DFT results

DFT-PBE predicts that a (110)-oriented film of CuAl2 (with a thickness of about 8 Å) has a unit-cell parameter a of 4.091 Å, a unit-cell parameter b of 5.786 Å, a mean nearest-neighbour distance of 2.517 Å and a vertical height h between the lowest and highest atoms of 6.254 Å.

DFT (r2SCAN) predicts that Sn_Al in orthorhombic AlNbO4 (aluminum niobate) (space group Pbcn) (sublattice concentration 1/8) has a net spin magnetic moment per cell of 1 Bohr magnetons and a largest atomic spin magnetic moment of 0.353 Bohr magnetons.

DFT (LDA) predicts that cubic CoAl3(111) surface (space group Pm-3m) (t_film = 8.6 Å) has a surface energy σ of 1.01 J/m².

DFT-PBE predicts that a neutral Se-on-S antisite in WMoS2Se2 (space group P-6m2) (24-atom cell, from the pure elements) (remark: doubtful: it includes the strain energy of another functional's geometry) has a ΔEf of 0.41 eV.